r²SCAN+rVV10 predicts that a surface O atom (bonded to H and Si, and to Al of the adsorbate; donating an H bond to O; 0.1 Å below the adsorbate-free surface's top heavy atom) beside intact adsorbed AlHMe2 on amorphous SiO$_{2}$ surface at a coverage of 4.1 OH per nm² (coverage 0.69 per nm²) (remark: one small patch, and a learned potential made the glass; the surface is metastable, as it has a lower form; at best metastable, as a reacted form is lower) has a bond length O-H of 1.01 Å, a bond length O-Si of 1.64 Å, a bond length O-Al (to the adsorbate) of 1.97 Å and a hydrogen-bond length from H to its acceptor (donated to O) of 1.52 Å.